Computed values

1. monoclinic Pt3TeSe5 in Cm, monoclinic: r2SCAN+D3(BJ) ρ_calc 9.492 g/cc, mean distance to the closest neighbouring atom 2.530 Å, a-axis lattice constant 12.26 Å, unit cell dimension b 3.790 Å, c-axis length 8.396 Å, angle between the a and c axes of the conventional cell 96.45 deg
2. Ag5Sn in R32: r²SCAN ρ_calc 9.989 g/cc, mean distance to the closest neighbouring atom 2.942 Å, a-axis lattice constant 5.117 Å, c-axis length 14.47 Å, average distance between Ag and its 12 nearest neighbours 2.954 Å
3. orthorhombic Nb2Mn2FeAl in Cmcm, orthorhombic: r²SCAN ρ_calc 7.467 g/cc, mean distance to the closest neighbouring atom 2.552 Å, a-axis lattice constant 4.947 Å, unit cell dimension b 8.439 Å, c-axis length 8.065 Å, average distance between Mn and its 12 nearest neighbours 2.672 Å
4. triclinic Ir4Rh6NiPt3 in P1, triclinic: r²SCAN ρ_calc 17.21 g/cc, mean distance to the closest neighbouring atom 2.652 Å, a-axis lattice constant 4.688 Å, unit cell dimension b 7.150 Å, c-axis length 7.153 Å, average distance between Pt and its 12 nearest neighbours 2.716 Å
5. monoclinic Ti3Ir2CoInGaAl in Pm, monoclinic: GGA-PBEsol ρ_calc 9.884 g/cc, mean distance to the closest neighbouring atom 2.520 Å, a-axis lattice constant 7.191 Å, unit cell dimension b 2.966 Å, c-axis length 7.222 Å, angle between the a and c axes of the conventional cell 119.4 deg
6. Ba2LiAgCu2As4 in P-4m2: r²SCAN ρ_calc 6.404 g/cc, mean distance to the closest neighbouring atom 2.735 Å, average distance between Ag and its 4 nearest neighbours 2.719 Å, average distance between Li and its 4 nearest neighbours 2.719 Å
7. monoclinic Ge2SnCl8 in C2/m, monoclinic: r2SCAN+rVV10 ρ_calc 3.101 g/cc, mean distance to the closest neighbouring atom 2.405 Å, a-axis lattice constant 11.56 Å, unit cell dimension b 8.645 Å, c-axis length 6.186 Å, angle between the a and c axes of the conventional cell 108.4 deg
8. tetragonal La2Ta4SiGe3C2 in I4mm, tetragonal: r²SCAN ρ_calc 9.757 g/cc, mean distance to the closest neighbouring atom 2.387 Å, a-axis lattice constant 6.094 Å, c-axis length 11.65 Å, average distance between Si and its 5 nearest neighbours 2.638 Å, average distance between Ge and its 5 nearest neighbours 2.692 Å